Calculated properties

## dissociative electron ionisation of an isolated SnCl$_2$(NH$_2$) molecule giving neutral SnCl(NH$_2$), Cl⁺ and 2 outgoing electrons
PBE0-D3(BJ)//ωB97X-D3(BJ) results
remark: not checked against measurements
minimum energy thermochemically required for the reaction at 0 K: 15.00 eV

## gas-phase ion-pair formation e⁻ + Re(O)Me → ReO⁻ + CH3⁺ + e⁻
B2GP-PLYP-D3(BJ)//ωB97X-D3(BJ) results
remark: not checked against measurements
minimum energy thermochemically required for the reaction at 0 K: 11.66 eV

## the gas-phase dissociative electron attachment e⁻ + SiCl(NMe2)3 → SiCl(NMe2)2⁻ + NMe2
ωB97M-V//ωB97X-D3(BJ) results
remark: not checked against measurements
minimum energy thermochemically required for the reaction at 0 K: 2.55 eV

## the gas-phase ion-pair formation e⁻ + TeH(OMe) → Te(OMe)⁺ + H⁻ + e⁻
ωB97M-V//ωB97X-D3(BJ) results
remark: not checked against measurements
minimum energy thermochemically required for the reaction at 0 K: 10.18 eV

## dissociative electron attachment to gas-phase Ni(OH) giving Ni⁻ + OH
PBE0-D3(BJ)//ωB97X-D3(BJ) results
remark: not checked against measurements; the double hybrid and the other functionals disagree
minimum energy thermochemically required for the reaction at 0 K: 2.23 eV

## dissociative electron attachment to gas-phase Sn(OH)$_3$ producing Sn(OH)$_2$⁻ and OH
CCSD(T)//ωB97X-D3(BJ) results
remark: not checked against measurements
minimum energy thermochemically required for the reaction at 0 K: 1.25 eV

## the gas-phase ion-pair formation e⁻ + PtF → Pt⁺ + F⁻ + e⁻
CCSD(T)//ωB97X-D3(BJ) results
remark: not checked against measurements; includes a large, rough spin-orbit shift
minimum energy thermochemically required for the reaction at 0 K: 8.97 eV

## dissociative attachment of a free electron to SiFBrI$_2$ (gas phase, products SiFBrI⁻ and I)
B2GP-PLYP-D3(BJ)//ωB97X-D3(BJ) results
remark: not checked against measurements
minimum energy thermochemically required for the reaction at 0 K: 0.06 eV

## electron-impact cracking of Sn(NH$_2$)$_4$ gas to Sn(NH$_2$)$_3$⁺ + NH$_2$ + 2e⁻
B2GP-PLYP-D3(BJ)//ωB97X-D3(BJ) results
remark: not checked against measurements; a structure keeps a stray imaginary mode
minimum energy thermochemically required for the reaction at 0 K: 9.67 eV

## the gas-phase dissociative ionization e⁻ + Co(CO)2(NO)(N2) → Co(CO)2(N2)⁺ + NO + 2 e⁻
B2GP-PLYP-D3(BJ)//ωB97X-D3(BJ) results
remark: not checked against measurements
minimum energy thermochemically required for the reaction at 0 K: 8.40 eV

## gas-phase dissociative electron attachment e⁻ + AlCpH2 → AlCpH⁻ (rearranged) + H
PBE0-D3(BJ)//ωB97X-D3(BJ) results
remark: not checked against measurements
minimum energy thermochemically required for the reaction at 0 K: 2.13 eV

## the gas-phase dissociative ionization e⁻ + SnOF → SnF⁺ + O + 2 e⁻
B2GP-PLYP-D3(BJ)//ωB97X-D3(BJ) results
remark: not checked against measurements
minimum energy thermochemically required for the reaction at 0 K: 10.57 eV

## gas-phase dissociative electron attachment e⁻ + GaMe(iBu) → GaMe + iBu⁻
ωB97M-V//ωB97X-D3(BJ) results
remark: not checked against measurements
minimum energy thermochemically required for the reaction at 0 K: 1.17 eV

## the gas-phase dissociative ionization e⁻ + ZrCp(OH)3 → Zr(OH)3⁺ + Cp + 2 e⁻
ωB97M-V//ωB97X-D3(BJ) results
remark: not checked against measurements
minimum energy thermochemically required for the reaction at 0 K: 10.27 eV

## the gas-phase dissociative ionization e⁻ + Ru(allyl)I(CO) → Ru(allyl)(CO) + I⁺ + 2 e⁻
r2SCAN-D4//ωB97X-D3(BJ) results
remark: not checked against measurements; includes a large, rough spin-orbit shift
minimum energy thermochemically required for the reaction at 0 K: 13.44 eV

## gas-phase dissociative electron attachment e⁻ + InCl2(NEt2) → InCl(NEt2)⁻ + Cl
B2GP-PLYP-D3(BJ)//ωB97X-D3(BJ) results
remark: not checked against measurements
minimum energy thermochemically required for the reaction at 0 K: 1.15 eV

## the gas-phase dissociative electron attachment e⁻ + ZnMe(SMe) → Zn(SMe)⁻ + CH3
r2SCAN-D4//ωB97X-D3(BJ) results
remark: not checked against measurements
minimum energy thermochemically required for the reaction at 0 K: 1.33 eV

## dissociative ionization of gas-phase SiClBrI by electron impact to give SiClI⁺ + Br + 2e⁻
CCSD(T)//ωB97X-D3(BJ) results
remark: not checked against measurements
minimum energy thermochemically required for the reaction at 0 K: 11.23 eV

## gas-phase ion-pair formation e⁻ + InH2Ph → InHPh⁺ + H⁻ + e⁻
PBE0-D3(BJ)//ωB97X-D3(BJ) results
remark: not checked against measurements
minimum energy thermochemically required for the reaction at 0 K: 8.45 eV

## gas-phase dissociative electron attachment e⁻ + GeHEt2 → GeEt2⁻ + H
CCSD(T)//ωB97X-D3(BJ) results
remark: not checked against measurements
minimum energy thermochemically required for the reaction at 0 K: 1.68 eV

## gas-phase dissociative ionization e⁻ + MoCp2(NH2)2 → MoCp(NH2)2 + Cp⁺ + 2 e⁻
PBE0-D3(BJ)//ωB97X-D3(BJ) results
remark: not checked against measurements; a ground state's spin is unsure
minimum energy thermochemically required for the reaction at 0 K: 10.49 eV

## the gas-phase ion-pair formation e⁻ + Zr(MeCp)2 → Zr(MeCp)⁺ + MeCp⁻ + e⁻
PBE0-D3(BJ)//ωB97X-D3(BJ) results
remark: not checked against measurements
minimum energy thermochemically required for the reaction at 0 K: 8.46 eV

## gas-phase dissociative electron attachment e⁻ + Ga(allyl)Me → Ga(allyl)⁻ (rearranged) + CH3
PBE0-D3(BJ)//ωB97X-D3(BJ) results
remark: not checked against measurements
minimum energy thermochemically required for the reaction at 0 K: 1.12 eV

## dissociative electron ionisation of an isolated GeH$_3$(CF$_3$) molecule giving neutral GeH$_2$(CF$_3$), H⁺ and 2 outgoing electrons
PBE0-D3(BJ)//ωB97X-D3(BJ) results
remark: not checked against measurements
minimum energy thermochemically required for the reaction at 0 K: 17.13 eV